- Li4HfS4 (space group I-42m): WC second-order elastic constant C13 16.75 GPa, second-order elastic constant C33 26.36 GPa, second-order elastic constant C44 9.25 GPa, Poisson's ratio νH in the Hill approximation 0.287, aggregate compressional wave velocity VP 3.790 km s⁻¹, speed of sound (shear waves, polycrystal) 2.070 km s⁻¹